- cubic CsRbScInF6 in F-43m: PBE (remark: doubtful: the cell and its end members may not have kept one structure) alloy formation enthalpy from the Fm-3m parent compounds Cs2ScInF6 and Rb2ScInF6 1.231 meV atom⁻¹